amorphous InGaZnO4 (cooled at 3 K/ps), In atom (with a share of the trapped electrons; neighbours O at 2.21, 2.25, 2.28, 2.28 and 2.35 Å; nearest metal Ga at 2.81 Å; 1.78 Å from the defect) at an O vacancy (charge 0; the missing O was bonded to 2 In and 1 Ga; nearest metals Ga at 1.6 Å, In at 1.8 Å, In at 2.4 Å, Ga at 3.3 Å and Zn at 3.4 Å) / r2SCAN (remark: not checked against measurements; a learned potential made the glass; with the core hole its sign may differ) / initial-state In 1s binding-energy shift (relative to its element's mean in the defect-free film): 0.29 eV / initial-state In 1s binding-energy shift (relative to the same atom without the defect): 0.16 eV